DFT results

Q: What does GGA-PBEsol give for substitutional Mg at the Σ5(210)[001] symmetric tilt grain boundary in fcc Cu (0 K tensile test normal to the grain boundary with no lateral cell relaxation, one Mg atom for every 0.14 nm² of boundary, 30-site bicrystal model measuring 3.6 Å in its narrowest direction with a boundary every 12 Å) (remark: not checked against measurements)?
A: The relative change in ideal tensile strength σ_max from the clean-boundary value is -37.3 %.